Computed values

Within r²SCAN+SOC, ZnRhF6 [R-3] is found to have a largest spin moment on one atom of 0.691 μB and a largest orbital moment on one atom, in size of 0.017 μB.
Within MACE-MPA-0+D3(BJ) (machine-learned potential), Hf2SnS2Se4 [P3m1] (+2% uniaxial strain along [11-20]) is found to have an energy relative to the unstrained cell of 3.069 meV/atom and a uniaxial stress, positive in tension of 2.043 GPa.
AlBN2 [P-4m2] (at 4 GPa) was studied in PBEsol on HSE06 bands + spin-orbit coupling, where its electron mobility at 300 K (mean over directions) equals 467.2 cm²/(V s), its electron mobility at 300 K (in the basal plane) equals 466.3 cm²/(V s) and its electron mobility at 300 K (along c) equals 468.8 cm²/(V s).
Within DFT (PBEsol), In2Te [R-3m] (at 8 GPa) is found to have a lowest optical phonon at the zone centre (negative if imaginary) of 60.07 cm⁻¹.